Calculated properties

With r2SCAN+rVV10, we obtain for K₃Ti₂O₄F₃ (Fmm2, #42) an εs of 15.7.
Calculations on Sr₂(CO₃)F₂ (Cm, #8) with r2SCAN yield an εs of 7.8.